{"formula": "one Hf atom on free-standing pristine monolayer 1T-SnS2", "case": "at its deepest site", "xc": "r²SCAN+rVV10", "d⊥ from the sheet mid-plane [Å]": 0.34, "Bader charge of Hf [e]": 2.19, "minimum Hf–S distance [Å]": 2.45}
{"formula": "one Au atom on free-standing graphene with a six-atom hole (one ring) whose 6 rim atoms each carry one H", "case": "where it lands", "xc": "r²SCAN+rVV10", "remark": "this method missed its lab check", "d⊥ from the sheet mid-plane [Å]": 2.12}
{"formula": "one Ga atom on free-standing monolayer 1H-MoS2 with two S vacancies, one in each face and as close as they can be", "case": "where it lands", "xc": "r²SCAN+rVV10", "remark": "this method missed its lab check", "d⊥ from the sheet mid-plane [Å]": 2.73}
{"formula": "isolated Ni atom on substrate-free 1H-MoS2 single layer with two side-by-side through-thickness S divacancies", "case": "at the top of the penetration barrier", "xc": "r²SCAN+rVV10", "d⊥ from the sheet mid-plane [Å]": 0.32, "Bader charge of Ni [e]": -0.26, "Hirshfeld spin moment of Ni [μ_B]": 0.24, "net spin magnetization [μ_B]": 0, "minimum Ni–Mo distance [Å]": 2.23, "minimum Ni–S distance [Å]": 2.41}